Q: What does r2SCAN+rVV10 give for polar orthorhombic (Pca21) Hf0.5Zr0.5O2 with Mg on 3.12% of the cation sites and compensating vacancies on 1.56% of the O sites ((111) film, ε_xx = ε_yy = 0%, single SQS cell (Zr16Hf15MgO63))?
A: The Mg effective coordination number is 5.5, the average length of bonds to Mg is 2.105 angstrom, the Hf effective coordination number is 6.7, the average length of bonds to Hf is 2.129 angstrom, the Zr effective coordination number is 6.7 and the average length of bonds to Zr is 2.143 angstrom.

Q: What does B2GP-PLYP-D3(BJ)//ωB97X-D3(BJ) give for the gas-phase ion-pair formation e⁻ + BMe2(SMe) → BMe(SMe)⁺ + CH3⁻ + e⁻ (remark: not checked against measurements)?
A: The 0 K thermochemical threshold energy is 10.60 eV.

Task: estimate the r2SCAN-D4/SMD//B3LYP-D4 result for the aqueous Si(OH)3-OSiH3 + HF2⁻ reaction (Si–O cleavage, SiO2 cluster model) (2 extra explicit H2O, [etchant] = 1 M, associative pathway) (remark: this method missed its lab check).
Answer: relative free energy of the product complex (PC) at 25 °C, with the sum of the isolated reactants set to zero -4.6 kJ/mol

Task: estimate the rev-vdW-DF2//r2SCAN+rVV10 result for the reaction [C5H14NSi]* + Mo(MeCp)(CO)2(NO) → MeCp* + [C5H14NSi]Mo(CO)2(NO)* (Mo(MeCp)(CO)2(NO) = dicarbonyl(methylcyclopentadienyl)(nitrosyl)molybdenum) at a full inhibitor layer of (dimethylamino)trimethylsilane (bound by SiMe3(NMe2) → SiC5H14N* + ½ H2; 2.0 per nm²) on clean (110) facet of Mo (surface cell area 1.54 nm²) (remark: not checked against measurements; from a constrained structure, not a true saddle).
Answer: saddle-point energy relative to the isolated reactants 1.85 eV and activation energy E_a referenced to the adsorbed state 2.28 eV

Task: estimate the DFT (PBEsol) result for antiperovskite Sc3InC in Pm-3m, cubic (r²SCAN geometry) (remark: its Fermi surface is small, so slight doping could change this greatly).
Answer: average Fermi velocity 2.02 ×10⁵ m/s

Q: What does r2SCAN+rVV10 give for CF2 adsorbed on bare Ir(111) (coverage 0.98 per nm², intact)?
A: The shortest bond from adsorbate C to surface Ir is 2.06 angstrom and the largest C-F bond length change upon adsorption is 0.053 angstrom.

Task: estimate the r2SCAN+rVV10 result for a gain peak (mostly the O-H stretch of weakly hydrogen-bonded OH bonded to Hf) in the infrared difference spectrum (after less before, reacting groups only, field normal to the surface, 20 cm-1 line width) of the step Mo(CO)6 → Mo(CO)5* + CO on hydroxylated monoclinic HfO2(-111), with 2.3 terminal OH and 2.3 bridging OH per nm² (1.3 nm² cell) (remark: such values missed their lab check in r2SCAN+rVV10; the product may have lower forms).
Answer: harmonic vibrational wavenumber ν̃ 3794 cm⁻¹

Q: What does HSE06 on r2SCAN geometries give for 4H-SiC (P63mc) with N on 2.08% of the Si sites (1.0×10²¹ cm⁻³) (periodic array of neutral dopants, site beside 4 C (hexagonal), at the undoped r2SCAN lattice, site symmetry 3m, no spin-orbit coupling) (remark: not checked against measurements; another form is close in energy, and other methods may prefer it)?
A: The computed mean energy of the minority-spin N p level in the gap (above the valence band edge) is 2.85 eV, the computed bottom of the minority-spin N p level in the gap (above the valence band edge) is 2.84 eV, the computed top of the minority-spin N p level in the gap (above the valence band edge) is 2.86 eV, the filling of the minority-spin N p level in the gap is 0.0 % and the share on N of the minority-spin N p level in the gap is 27 %.

Task: estimate the r2SCAN + SOC result for orthorhombic lanthanum nickel carbide in Amm2, orthorhombic (r2SCAN-relaxed structure, a < b < c).
Answer: areal ballistic conductance for transport normal to the (111) plane 0.480 ×10¹⁵ S/m²

Q: What does r2SCAN-D4//ωB97X-D3(BJ) give for gaseous HfCp2Br⁻ (singlet, anion of: bromobis(cyclopentadienyl)hafnium)?
A: The ΔE_elec(triplet − singlet) is 0.08 eV.

Q: What does HSE06 on r2SCAN geometries give for an O atom (neighbours Zn at 1.93 Å (which has 4 O), In at 2.11 Å (5 O), In at 2.14 Å (5 O); H at 2.25 Å; 2.25 Å from the defect) at interstitial H (charge 0; as H on metal; nearest metals Zn at 1.7 Å, In at 2.5 Å, In at 2.7 Å, Zn at 2.9 Å and In at 3.1 Å) in amorphous mixed oxide of indium, gallium and zinc in the atomic proportions 4:1:1 (remark: a learned potential made the glass; the structure isn't a minimum in HSE06; this form is never the stable one in HSE06)?
A: The local s spin magnetization inside the PAW sphere is 0.007 electrons and the p-electron spin moment of the atom within its PAW sphere is 0.156 electrons.

Task: estimate the B2GP-PLYP-D3(BJ)//ωB97X-D3(BJ) result for the gas-phase dissociative electron attachment e⁻ + Mo(EtCp)2 → Mo(EtCp) + EtCp⁻ (remark: not checked against measurements).
Answer: 0 K thermochemical threshold energy 4.09 eV

Q: What does rev-vdW-DF2 give for the band of the Mo-Cl stretch of Cl bonded to Mo and Ru (mixed with the Ru-Cl stretch of Cl bonded to Mo and Ru; one mode per cell) at the reacting site after the step MoO2Cl2 → MoOCl2* + O* on uncovered (0001) face of ruthenium (1.0 nm² surface cell) (remark: not checked against measurements; the product may have lower forms)?
A: The I_IR per cell (E ⊥ surface) is 2.2 km/mol.

Q: What does RPBE//r2SCAN+rVV10 give for the reaction SiMe3(NMe2) → SiMe3* + NMe2* (dissociative adsorption) on clean anatase TiO2(101) surface (1.16 nm² supercell) (remark: not checked against measurements)?
A: The adsorption energy prior to reaction, negative for binding is 0.48 eV and the reaction energy ΔE, separated reactants → product is 0.71 eV.

Q: What does r2SCAN + one-dimensional multiphonon theory with HSE06 coupling give for Rh in an interstitial position in alpha-aluminum oxide in R-3c, rhombohedral (M_tot = 0 μ_B at q = -1, M_tot = 1 μ_B at q = -2) (remark: the same atoms are lower as another defect; from an extrapolated curve; such values missed their lab check badly, and real capture can be far faster)?
A: The electron capture cross-section σ_n at 300 K via direct multiphonon emission, defect charge q = -1 before capture is 8.4e-19 cm².

Q: What does r2SCAN+rVV10 give for Zn-Ti co-doped wurtzite Al0.67Sc0.33N with 2.08% Zn and 2.08% Ti on the cation sites (relaxed lattice parameters and positions (zero stress), one Al30Sc16TiZnN48 SQS, no configurational averaging)?
A: The Al effective coordination number is 4.0, the average length of bonds to Al is 1.906 angstrom, the Sc effective coordination number is 4.0, the average length of bonds to Sc is 2.075 angstrom, the Zn effective coordination number is 4.0 and the average length of bonds to Zn is 2.040 angstrom.

Q: What does LAK with a full core hole on r2SCAN geometries give for an O atom (neighbours In at 2.04 Å (which has 5 O), In at 2.12 Å (6 O), In at 2.13 Å (5 O); 2.6 Å from the defect) at an O vacancy (charge +2; the missing O was bonded to 4 In; nearest metals In at 2.3 Å, In at 2.5 Å, In at 2.5 Å, In at 2.6 Å and In at 3.1 Å) in amorphous-phase In2O3 (spectrum broadened by 1 eV, photon energies calibrated using the experimental ZnO peak) (remark: such values missed their lab check; a learned potential made the glass)?
A: The leading-edge position of the O K-edge XAS at σ_abs = 0.25 Mb is 531.16 eV, the O K-edge XAS intensity-weighted average energy (IWAE, 528–548 eV) is 538.31 eV, the O K-edge XAS peak position (1st of 3 peaks) is 533.0 eV, the position of the 2nd of 3 oxygen K-edge absorption peaks is 536.6 eV and the energy position of peak 3 of 3 in the O K-edge absorption spectrum is 545.1 eV.

Task: estimate the r2SCAN meta-GGA result for the •Si≡O3 defect near the interface of SiO2 on Si-strained Si0.75Ge0.25(001) (3.6 Å deep in a-SiO2, measured from interface 2) (remark: one site in one model; shallow levels aren't counted).
Answer: charge state with the lowest formation energy at every Fermi level in the Si0.75Ge0.25 gap 0.00 e

Q: What does r2SCAN + Kubo-Greenwood on PBEsol geometries give for site-exchange disorder in tetragonal Ru2Al3 in I4/mmm, tetragonal (S_LRO = 0.75, versus 1 for the ordered crystal and 0 for random site occupancy, static ions, orientational average) (remark: not checked against measurements; the true value may be far higher, owing to localization; run without spin, though such a defect may be magnetic)?
A: The ρ_0 is 303 μΩ-cm.

Q: What does B3LYP-D4/C-PCM give for the 3rd TS for Si-Ge cleavage with OH⁻(aq) as the etching species and the Si(OH)3-GeH3 cluster standing in for SiGe (3 further explicit waters, etchant at 1 mol/L, associative path; at this point: H transfer)?
A: The Si–Ge distance to the leaving group is 4.101 angstrom and the imaginary-mode frequency ν_i (magnitude) is 1370 cm⁻¹.

Q: What does binary-encounter-Bethe (BEB) theory on Hartree-Fock orbitals with an ωB97M-V threshold give for gaseous IrF3Cl (name: chlorotrifluoroiridium) (remark: not checked against measurements; Hartree-Fock's electronic state may differ from DFT's)?
A: The ⟨σ_ion v⟩ for Maxwellian electrons at kT_e = 2 eV is 5.1e-17 m³/s, the ⟨σ_ion v⟩ for Maxwellian electrons at kT_e = 3 eV is 6.4e-16 m³/s, the ⟨σ_ion v⟩ for Maxwellian electrons at kT_e = 5 eV is 6.1e-15 m³/s and the ⟨σ_ion v⟩ for Maxwellian electrons at kT_e = 10 eV is 4.4e-14 m³/s.

Task: estimate the RPBE on rescaled r2SCAN geometries result for Ar bound to the Sc vacancy in cubic scandium trialuminide in Pm-3m, cubic (Ar in 12-fold Al coordination) (remark: not checked against measurements; the small cell strains the interstitial, raising its energy).
Answer: vacancy trapping energy of interstitial argon neglecting zero-point energy (positive when trapping is favorable) 3.72 eV and Ar–vacancy binding energy (relative to interstitial Ar, positive for attraction, with r2SCAN ZPE correction) 3.71 eV

Task: estimate the transition-state theory on optB88-vdW//r2SCAN+rVV10 result for the reaction O-[C5H13O2Si]* + Hf(MeCp)2Me(OMe) → O-Hf(MeCp)2(OMe)* + [C5H13O2Si]Me (Hf(MeCp)2Me(OMe) = methoxo(methyl)bis(methylcyclopentadienyl)hafnium) at a full inhibitor layer of trimethoxy(propyl)silane (bound by Si(nPr)(OMe)3 + H* → SiC5H13O2* + CH4O; 2.8 per nm²), less one molecule per cell, on amorphous SiO2 surface with an OH density of 4.1 nm⁻² (lateral cell area 1.45 nm², under 10 Pa of gas) (remark: not checked against measurements; a spectator ligand has slipped on or left its metal; an unconfirmed saddle; one patch of a glass that a learned potential made; the slab has a lower form; with estimated vibrations).
Answer: decadic logarithm of the rate coefficient in s⁻¹ for reaction out of the adsorbed state at 250 °C -11.0

Q: What does r2SCAN meta-GGA give for the fcc Ir(111) / L12 Al3Sc(111) junction (listed from the bottom up, matched at 13:3 surface cells, strained by up to 1.1%, each crystal's close-packed rows turned from the last one's by 16°) (remark: an idealized interface)?
A: The d_int between the lower Ir and the upper Al3Sc is 2.18 angstrom, the d_min(Ir–Al) across the lower Ir/upper Al3Sc interface is 2.42 angstrom and the d_min(Ir–Sc) across the lower Ir/upper Al3Sc interface is 2.55 angstrom.